Computed values

formula & symmetry & method & remark & result \\
\hline
C$_{12}$H$_{12}$Ho$_{2}$N$_{2}$O$_{16}$ & P$\bar{1}$, triclinic & r²SCAN+rVV10 & - & b-axis electron effective mass 2.9 m0 \\
C1 Mg1 Sc2 & P6$_{3}$/mmc, hexagonal & r²SCAN & - & DOS(E$_{F}$) 0.37 per eV per atom \\
PtAu4Zn5 & P4/mmm & r²SCAN & - & bare conduction-electron plasma energy E$_{p}$ 8.29 eV; minimum unscreened plasma energy over polarizations 7.94 eV; plasmonic figure of merit −ε′/ε″ at 633 nm 2.2; solar-weighted absorptance of an optically thick sample 19 %; T$_{vis}$ of a 10 nm film 38 %; spectral width of the hyperbolic regime 0.00 eV \\
B1 F6 In1 Mn1 & C2, monoclinic & r²SCAN+U & - & formation energy -2.69 eV/atom \\
Se4 Ta3 & C2/m, monoclinic & r²SCAN & - & nearest-neighbour Ta–Se distance 2.57 Å \\
Al3 Ca1 Ni1 & P2$_{1}$/m, monoclinic & r²SCAN & - & bare conduction-electron plasma energy E$_{p}$ 4.54 eV; minimum unscreened plasma energy over polarizations 3.36 eV; lowest-energy plasmon 14.40 eV; plasmonic figure of merit −ε′/ε″ at 633 nm 0.23; solar-weighted absorptance of an optically thick sample 37 %; T$_{vis}$ of a 10 nm film 26 % \\
LaRuPtGe2 & P4/nmm & r²SCAN & - & Ru quadrupolar coupling constant C$_{Q}$ (absolute value) 101 MHz; maximum ruthenium nuclear quadrupole resonance (NQR) frequency 30.4 MHz \\
Ba1 Bi6 O20 P4 & P$\bar{1}$, triclinic & r²SCAN & - & number of electrons in occupied 5p states per Ba atom 5.9; occupied Ba 5p band centre relative to the VBM -9.96 eV; number of electrons in occupied 6s states per Bi atom 1.8; occupied Bi 6s band centre relative to the VBM -7.81 eV; number of electrons in occupied 6p states per Bi atom 1.3; occupied Bi 6p band centre relative to the VBM -3.59 eV \\
I1 O4 Pb1 W1 & C2/m, monoclinic & r²SCAN+rVV10 & - & number of electrons in occupied 2p states per O atom 4.8; occupied O 2p band centre relative to the VBM -2.63 eV; number of electrons in occupied 5p states per I atom 4.9; occupied I 5p band centre relative to the VBM -1.74 eV \\
SrIrF6 & P-1 & r²SCAN & - & J$_{s}$ 0.11 T \\
Fe1 O6 Pu1 Tl1 & C2/c, monoclinic & r²SCAN+U & - & calculated band gap E$_{g}$ 1.37 eV \\
Ca3Al2(SeO3)6 & R-3c & r²SCAN shifted to the HSE06 gap & - & zero-frequency electronic refractive index 1.83; electronic dielectric constant 3.35; 589 nm refractive index 1.86; static electronic birefringence 0.131; birefringence value (Δn) at λ = 589 nm 0.140; Abbe number 40 \\
Sb1 Se2 & Cmcm, orthorhombic & r²SCAN+rVV10 & - & ε$_{2}$^inter(3 eV) 21; ε$_{2}$^inter(5 eV) 4.7 \\
Rb3 Se8 Sm3 Zr1 & R$\bar{3}$m, rhombohedral & HSE & 4f levels left out & calculated minimum vertical gap between the valence and conduction bands 2.17 eV \\
RbK2Pb2F7 & C2/m & r²SCAN & - & calculated minimum vertical gap between the valence and conduction bands 4.92 eV; calculated E$_{gap}$ with SO coupling 3.99 eV \\
Br6 Hg1 Tl2 U1 & P1, triclinic & r²SCAN+U & - & J$_{s}$ 0.056 T \\